KBiTeSe (No. 160), temperature: 300 by Boltzmann equation in PET-MAD, on a structure that the potential relaxed and DFT didn't => direction-averaged lattice thermal conductivity at room temperature from the phonon BTE with a machine-learning interatomic potential 1.13 W m⁻¹ K⁻¹, κ_L along the highest-κ_L direction (BTE, MLIP, 300 K) 1.30 W m⁻¹ K⁻¹, smallest principal value of the MLIP-based BTE lattice thermal conductivity tensor at room temperature 0.78 W m⁻¹ K⁻¹, ratio of κ_L along the most conductive direction to that along the least conductive at room temperature (Boltzmann transport, ML interatomic potential) 1.66, mean phonon thermal conductivity κ_ph at room temperature for isotopically pure material (Boltzmann transport, machine-learned force field) 1.13 W m⁻¹ K⁻¹, MLIP-BTE average phonon linewidth normalized by frequency at room temperature 5.75 %
AsP7 (No. 6) by HSE06 => calculated energy gap 0.79 eV
ZrNb2W intermetallic (No. 225), (110) face by PBEsol => electron work function 4.39 eV
α-As2Se3 by r2SCAN+rVV10 => density 4.91 g cm⁻³, E_hull (compound itself excluded from the hull) -34 meV per atom, atomisation energy per atom 2.98 eV per atom [expt.: density 4.85 g/cm³ (monoclinic, single crystal, 293 K); As2Se3 (phase not stated): cohesive energy 2.93 eV per atom (heats of formation)]
SiBCP (No. 156), carriers: electrons by PBEsol, with HSE06's band energies => mobility of electrons along the most favourable axis, calculated with full matrix elements 2000 cm²/Vs, ab-plane electron mobility μ_e for tetragonal, trigonal or hexagonal symmetry 1100 cm²/Vs, electron mobility along the c axis 2000 cm²/Vs, electron weighted mobility μ_w (mobility × DOS mass^(3/2)) 610 cm²/Vs, electron momentum scattering time 280 fs, magnitude of the thermoelectric power α for electron doping of 10¹⁸ cm⁻³ within that model 360 μV/K
AuGaS2 (gold gallium sulfide) (No. 72), (010) face by r2SCAN => E_surf 0.07 J m-2
CdAl2SiN4 (No. 31) by r2SCAN+rVV10 => mean sound velocity (Debye average) 5.44 km/s, highest acoustic velocity v_max over all propagation directions 9.39 km/s, min. single-crystal sound speed (all directions) 4.44 km/s, polycrystalline specific acoustic impedance ρv_L 40.8 MRayl, Cahill–Watson–Pohl κ_L,min at room temperature 1.49 W m⁻¹ K⁻¹
LiMg4Pd4GeSb3 (R3m) by PBEsol => compression modulus 88 GPa